Q: What does HSE06 give for the orthorhombic Cu2V2O7(010) surface (Fdd2, #43) (15.2 Å thick) (remark: not the ground state)?
A: The ⟨dNN⟩ is 1.719 Å, the height difference between the highest and lowest nuclei in the film is 14.54 Å and the shortest interatomic distance is 1.636 Å.

Task: estimate the r2SCAN result for the SC16 GaAs(001) surface (3.5 Å thick).
Answer: ⟨dNN⟩ 2.396 Å, height difference between the highest and lowest nuclei in the film 2.212 Å and shortest interatomic distance 2.396 Å

Q: What does r2SCAN give for the orthorhombic TaVWSi6(010) surface (Fmm2, #42) (15.8 Å thick)?
A: The ⟨dNN⟩ is 2.527 Å, the height difference between the highest and lowest nuclei in the film is 14.21 Å and the shortest interatomic distance is 2.444 Å.

Q: What does r2SCAN give for the tetragonal LaPdAuSn2(100) surface (P4/nmm, #129) (9.2 Å thick)?
A: The ⟨dNN⟩ is 2.793 Å, the height difference between the highest and lowest nuclei in the film is 7.766 Å and the shortest interatomic distance is 2.601 Å.

Q: What does PBEsol give for the rhombohedral GdZnPO(11-20) surface (R-3m, #166) (3.9 Å thick)?
A: The ⟨dNN⟩ is 2.221 Å, the height difference between the highest and lowest nuclei in the film is 2.294 Å and the shortest interatomic distance is 2.121 Å.

Q: What does r2SCAN give for the hexagonal BaCuSb(11-20) surface (P63/mmc, #194) (4.5 Å thick)?
A: The ⟨dNN⟩ is 2.720 Å, the height difference between the highest and lowest nuclei in the film is 2.493 Å and the shortest interatomic distance is 2.477 Å.

Q: What does PBEsol give for the tetragonal Fe7Si(100) surface (I4/mmm, #139) (5.9 Å thick)?
A: The ⟨dNN⟩ is 2.386 Å, the height difference between the highest and lowest nuclei in the film is 3.999 Å and the shortest interatomic distance is 2.364 Å.

Q: What does r2SCAN give for the hexagonal SrPdTe(11-20) surface (P-6m2, #187) (4.6 Å thick)?
A: The ⟨dNN⟩ is 2.723 Å, the height difference between the highest and lowest nuclei in the film is 2.951 Å and the shortest interatomic distance is 2.610 Å.